Computed values

DFT-r2SCAN run on Ca3AlP3 in Cmce finished: isochoric specific heat at 298 K = 0.656 J/(g K)
DFT-r2SCAN run on CsMnO4 in Pnma finished: isochoric specific heat at 298 K = 0.441 J/(g K)
r2SCAN+U+rVV10 run on Mn5SnO12 in C2/m finished: isochoric specific heat at 298 K = 0.531 J/(g K)
DFT-r2SCAN run on Cu2O(SeO3)-II finished: isochoric specific heat at 298 K = 0.498 J/(g K)
DFT-r2SCAN run on wurtz-kesterite Li2CoSnS4 finished: isochoric specific heat at 298 K = 0.548 J/(g K)
DFT-r2SCAN run on topaz (Al2SiO4F2) finished: isochoric specific heat at 298 K = 0.775 J/(g K)
r2SCAN+rVV10 run on Y2Se3 in Fddd finished: isochoric specific heat at 298 K = 0.288 J/(g K)
DFT-r2SCAN run on Li5AlS4 in P21/m finished: isochoric specific heat at 298 K = 1.12 J/(g K)
r2SCAN+U run on Mg2V3O8 in C2/m finished: isochoric specific heat at 298 K = 0.721 J/(g K)
r2SCAN+U run on MgFeCrO4 in Imma finished: isochoric specific heat at 298 K = 0.654 J/(g K)
DFT-r2SCAN run on BaCO3 in Pmmn finished: isochoric specific heat at 298 K = 0.417 J/(g K)
r2SCAN+rVV10 run on TlAuH2Cl8 in P-1 finished: isochoric specific heat at 298 K = 0.369 J/(g K)
r2SCAN+U run on MgFeGe2O6 in C2/c finished: isochoric specific heat at 298 K = 0.566 J/(g K)
r2SCAN+rVV10 run on Na(CH4ON2)Cl·H2O in C2 finished: isochoric specific heat at 298 K = 1.22 J/(g K)
DFT-r2SCAN run on CaLu2O4 in Cmcm finished: isochoric specific heat at 298 K = 0.316 J/(g K)
DFT-r2SCAN run on La3ScO6 in Cmc21 finished: isochoric specific heat at 298 K = 0.373 J/(g K)
DFT-r2SCAN run on NaZnAs in P4/nmm finished: isochoric specific heat at 298 K = 0.440 J/(g K)
r2SCAN+U run on MgVO2 in Fd-3m finished: isochoric specific heat at 298 K = 0.707 J/(g K)
r2SCAN+U run on CaCrTi(PO4)3 in R3c finished: isochoric specific heat at 298 K = 0.687 J/(g K)
r2SCAN+U run on LiNi(SO4)F in P-1 finished: isochoric specific heat at 298 K = 0.753 J/(g K)
DFT-r2SCAN run on FeTeS in Pmn21 finished: isochoric specific heat at 298 K = 0.310 J/(g K)
r2SCAN+rVV10 run on GeSi2Se6 in C2/c finished: isochoric specific heat at 298 K = 0.337 J/(g K)
r2SCAN+U run on Li2BaMnV2O8 in P-3 finished: isochoric specific heat at 298 K = 0.598 J/(g K)
r2SCAN+U run on Cr(SeO3)F in P-1 finished: isochoric specific heat at 298 K = 0.568 J/(g K)